Computed values

We ran r2SCAN meta-GGA on Ga3InSr2 in No. 69 and found that its absorption of a small sphere in water (400 to 700 nm) is 15 μm²/μm³ and its absorption of a small sphere in water (700 to 1350 nm) is 5.2 μm²/μm³.

We ran r2SCAN meta-GGA on ZnPdIr2Sc4 in No. 166 and found that its absorption of a small sphere in water (400 to 700 nm) is 21 μm²/μm³ and its absorption of a small sphere in water (700 to 1350 nm) is 7.4 μm²/μm³.

We ran r2SCAN meta-GGA on Y3Si2 in No. 127 and found that its absorption of a small sphere in water (400 to 700 nm) is 16 μm²/μm³ and its absorption of a small sphere in water (700 to 1350 nm) is 5.9 μm²/μm³.

When La5MgGa4 in P4/mmm is calculated with r2SCAN meta-GGA, the absorption of a small sphere in water (400 to 700 nm) is 17 μm²/μm³ and the absorption of a small sphere in water (700 to 1350 nm) is 3.8 μm²/μm³.